Simulation summary

Task: estimate the HISS result for Sr2InO3F [P4/nmm] (on the lattice of Ba2InO3F).
Answer: lowest zone-centre optic mode frequency (negative when imaginary) -74.99 cm^-1